Calculated properties

1. TaK2SbO6 [Fm-3m, no. 225], Cl_O defect, 1 of 24 replaced: GGA-PBEsol average distance from the dopant site to its 2 nearest neighbors 2.306 Å, change in cell volume per atom 5.245 %
2. alpha-HgS, Al_Hg defect, 16.7% Al-doped: r²SCAN+D3(BJ) average distance from the dopant site to its 2 nearest neighbors 2.498 Å
3. alpha-quartz SiO2 [P3221, no. 154], F_O defect, 5.56% F-doped: GGA-PBEsol average distance from the dopant site to its 2 nearest neighbors 2.099 Å, change in cell volume per atom 5.494 %
4. ordered BaZr0.5Hf0.5O3 [P4/mmm, no. 123], Cl_O defect (next to 1 Hf and 1 Zr), 16.7% Cl-doped: GGA-PBE average distance from the dopant site to its 2 nearest neighbors 3.032 Å, change in cell volume per atom 27.74 %
5. ordered KTa0.5Nb0.5O3 [Pm, no. 6], P_O defect (site 5 of 6), 16.7% P-doped: GGA-PBEsol average distance from the dopant site to its 2 nearest neighbors 2.749 Å, change in cell volume per atom 32.37 %
6. TaKO3 [Pm-3m, no. 221], As_O defect, 1 of 24 replaced: GGA-PBEsol (remark: doubtful: a label or description may not fit the structure that was computed) average distance from the dopant site to its 2 nearest neighbors 2.461 Å, change in cell volume per atom 8.598 %
7. cubic SrTiO3 [Pm-3m], P substituting for O, 1 in 24: GGA-PBEsol average distance from the dopant site to its 2 nearest neighbors 2.225 Å, change in cell volume per atom 4.024 %
8. SnZrBa2O6 [Fm-3m, no. 225], Cl_O defect, 1 of 24 replaced: GGA-PBE average distance from the dopant site to its 2 nearest neighbors 2.423 Å, change in cell volume per atom 4.834 %
9. Cu5Ag3O4 [P2/m, no. 10], Pb_Ag defect (site 2 of 3), 1 of 6 replaced: GGA-PBE average distance from the dopant site to its 2 nearest neighbors 2.444 Å, change in cell volume per atom 3.047 %
10. Te [P3121, no. 152], As_Te defect, 1 of 27 replaced: GGA-PBE average distance from the dopant site to its 2 nearest neighbors 2.743 Å
11. TeSe5 [P1, no. 1], Bi_Se defect (site 3 of 5), 1 of 25 replaced: GGA-PBEsol (remark: doubtful: the cells may differ in a second way, such as a distortion that only some of them made, so their differences needn't come from the stated change) average distance from the dopant site to its 2 nearest neighbors 2.861 Å
12. Hg3SSeBr2 [C2], Al substituting for Hg (site 4 of 4), 16.7% Al: GGA-PBE average distance from the dopant site to its 2 nearest neighbors 2.302 Å, change in cell volume per atom 18.45 %